Compound  Symmetry  Case  Method  Remark  Result
α-cristobalite SiO2(101) slab bearing 4.9 NH2 per square nanometer of surface  -  band of the twist of CH2 bonded to C and N (3 modes per cell) at the reacting site after the step N-H* + Hf(NEtMe)4 → N-Hf(NEtMe)3* + HNEtMe, 1.6 nm² cell  rev-vdW-DF2  such values missed their lab check in r2SCAN+rVV10; one of several forms of this termination; the product may have lower forms  intensity-weighted band center in the harmonic approximation 1283 cm^-1
bixbyite indium oxide  -  H–Al defect pair (H_i–Al_In), charge +1, C1 symmetry, local vibrational mode: the 2nd highest of 4, a bend or wag of H across its bond to O  PBEsol at r2SCAN's lattice  -  mode frequency (harmonic) 967 cm^-1
4H-SiC(0001) slab with one H adsorbed on every first-layer Si atom  -  band of the bend of SiH bonded to three C (8 modes per cell) at the reacting site after the step Si-H* + HfCl4 → Si-HfCl3* + HCl, 1.0 nm² cell  rev-vdW-DF2  the product may have lower forms; less sure, as it couples to atoms that were held  intensity-weighted band center in the harmonic approximation 756 cm^-1
H-passivated Si(100)-2×1 surface made up of H–Si–Si–H dimers  -  band of the N-C stretch of CH2 bonded to C and N (mixed with the rock of CH3 bonded to C; C-C stretch of CH3 bonded to C; the lower in wavenumber of 2 such; one mode per cell) at the reacting site after the step Si-H* + Hf(NEtMe)4 → Si-Hf(NEtMe)3* + HNEtMe, 1.2 nm² cell  PBEsol  the product may have lower forms  harmonic normal-mode frequency 862 cm^-1
hydroxylated monoclinic HfO2(001) (bridging OH density 7.6 nm⁻²)  -  band of the rock of CH3 bonded to Si (mixed with the antisymmetric Si-C stretch of CH3 bonded to Si; the 2nd highest in wavenumber of 3 such; 2 modes per cell) at the reacting site after the step O-H* + SiMe3(NMe2) → O-SiMe3* + HNMe2, 1.1 nm² cell  PBEsol  such values missed their lab check in r2SCAN+rVV10; the product may have lower forms  intensity-weighted band center in the harmonic approximation 733 cm^-1
AlN(10-10), with one NH2 on each top Al and one H on each top N  -  band of the antisymmetric C-H stretch of CH3 bonded to N (mixed with the C-H stretch of CH3 bonded to N; the lower in wavenumber of 2 such; 5 modes per cell) at the reacting site after the step N-H* + Hf(NMe2)4 → N-Hf(NMe2)3* + HNMe2, 0.9 nm² cell  PBEsol  the product may have lower forms  intensity-weighted band center in the harmonic approximation 2855 cm^-1
gaseous InF2⁻  -  singlet, anion of: indium difluoride  ωB97X-D3(BJ)  -  harmonic frequency 1 of 3 (lowest to highest) 157 cm^-1; harmonic frequency 2 of 3 (lowest to highest) 410 cm^-1; harmonic frequency 3 of 3 (lowest to highest) 429 cm^-1
cassiterite (tin dioxide)  -  native O interstitial (O_i), charge +1, C1 but nearly C2 symmetry, local vibrational mode: the 2nd highest of 2, in a phonon gap  HSE06 at r2SCAN's lattice  its lab check passed, but had no case like this  mode frequency (harmonic) 422 cm^-1
Ru(0001), with a full layer of H in fcc hollows  -  band of the in-plane vibration of H bonded to three Ru (the lower in wavenumber of 2 such; 26 modes per cell), 1.0 nm² cell  PBEsol  such values missed their lab check in r2SCAN+rVV10  intensity-weighted band center in the harmonic approximation 902 cm^-1
HZO  Pc, No. 7  H–Y defect pair (H_i–Y_Zr), polar orthorhombic phase, Hf and Zr in alternate (001) planes, charge 0, C1 symmetry, local vibrational mode: the 2nd highest of 3, a bend or wag of H across its bond to O  RPBE at r2SCAN's lattice  -  mode frequency (harmonic) 938 cm^-1
beta-silicon nitride  P6_3/m, No. 176  Si–Mg defect pair (Si_N–Mg_Si), charge -2, C1 but nearly Cs symmetry, local vibrational mode: the highest of 4 found about its light atoms, mostly of atoms other than the defect's Mg  RPBE at r2SCAN's lattice  further local modes may be missing  mode frequency (harmonic) 1204 cm^-1
gaseous Be(OH)  -  name: hydroxoberyllium  ωB97X-D3(BJ)  -  harmonic frequency 1 of 3 (lowest to highest) 378 cm^-1; harmonic frequency 2 of 3 (lowest to highest) 1248 cm^-1; harmonic frequency 3 of 3 (lowest to highest) 4029 cm^-1